Simulation summary

Calculations on tetragonal Mg3WPt12 (P4/mmm, #123) with TM (remark: doubtful: it includes the strain energy of another functional's geometry) yield a formation energy from the elements of -0.5 eV/atom. Calculations on CoPt7 (Fm-3m) (+2% biaxial strain in the (001) plane) with MEAM (force field) yield a total energy per atom referenced to zero strain of 7.607 meV/atom and an average in-plane normal stress (+ tensile, − compressive) of 3.910 GPa. With BEEF-vdW, we obtain for orthorhombic TiVNiSi3 (Amm2, #38) a mean atomic volume of 13 A^3/atom. With GGA-PBEsol, we obtain for Ni2ZnSn4 (R-3m) a formation energy from the elements of -0.2 eV/atom. With LAK, we obtain for Na4MgSi2Se6 (C2) (-2% uniaxial strain along [100]) a calculated E_g of 3.5 eV. Experimentally, unstrained Na4MgSi2Se6 (monoclinic, C2) has a band gap of 2.85 eV. With HSE06, we obtain for cubic Zr4Au4AlGa3 (P-43m, #215) (+3% uniaxial deformation along [001]) a density ρ of 9.306 g/cc, an avg. NN distance r_NN of 2.715 Å, a minimum distance from Zr to its nearest neighbors of 2.715 Å, a longest Zr–neighbour distance in the first coordination sphere of 2.740 Å and an average lateral strain of -1.010 %. Calculations on monoclinic Cd2Ti2SnO8 (C2/m, #12) with SevenNet-0 (machine-learned potential) (remark: doubtful: the cell is unstable against strain in DFT) yield a G_VRH of 27.83 GPa, a Young's modulus (Voigt–Reuss–Hill average) of 77.71 GPa, a VRH Poisson's ratio of 0.396, a v_L (polycrystal) of 5.397 km/s, an isotropic aggregate V_S of 2.239 km/s and a Debye temperature from elastic constants of 320.3 K. Calculations on SrHOI (C2/m) with r²SCAN yield a mean atomic volume of 24 A^3/atom. With r2SCAN+D3(BJ), we obtain for CBrN (I4mm) (at 4 GPa) a mean atomic volume of 20 A^3/atom. Calculations on trigonal Re3VS6Se2 (P3m1, #156) with r²SCAN (remark: doubtful: it includes the strain energy of another functional's geometry) yield a formation energy from the elements of -0.5 eV/atom. With SevenNet-l3i5 (machine-learned potential), we obtain for monoclinic Be2Si2PAs3 (C2, #5) a lowest zone-center optical phonon frequency (negative if imaginary) of 132.4 cm-1. Calculations on Na2SnMoN4 (I-4) with HSE06 yield a C33 of 94.14 GPa, a C44 of 50.87 GPa, a VRH Poisson's ratio of 0.284, a v_L (polycrystal) of 5.357 km/s, an isotropic aggregate V_S of 2.944 km/s and a Debye temperature from elastic constants of 392.2 K.